Crystal, Symmetry, Case, Theory, Remark, net spin magnetic moment per cell [μ_B], Largest local magnetic moment (spin contribution) [μ_B]
SrAl2P2, P63/mmc, "Pb substituting for Al, 1 in 12", r2SCAN meta-GGA, "doubtful: the moment doesn't fit the electron count, so bands are partly filled on this k-mesh", 0.500, 0.032